Pt4Ag4MgPb3 (Pmm2) | MACE-MPA-0 (machine-learned potential) (remark: doubtful: the cell and its end members may not have kept one structure) | energy of mixing from PtAgPb and PtAgMg in the Imma structure: 4.767 meV/atom